formula; space group; case; theory; result
Y2NBi; P4/nmm; -; GGA-PBEsol; frequency of the lowest Γ-point optical mode (negative values denote imaginary frequencies) 49.62 cm⁻¹
α-TeO2; P41212; Ag substituting for Te, 1 in 16; GGA-PBEsol; ΔE_sub 4.25 eV
AsMgPSn; #9; -; GGA-PBEsol; "harmonic mean of the directional hole effective masses 0.188 m_0; isotropic shear modulus μ (Hill approximation) 23.59 GPa; Young's modulus (Voigt–Reuss–Hill average) 62.02 GPa; ν (Hill average) 0.315; polycrystalline longitudinal elastic wave velocity vl 4.696 km s⁻¹"
LaSn4Y3; #8; -; r2SCAN+SOC; ΔHf -0.87 eV/atom